Computed values

| formula | space group | functional | remark | electron effective mass [m_e] |
|---|---|---|---|---|
| AgLa2NaTe4 | P2/m | r2SCAN | doubtful | 0.55 |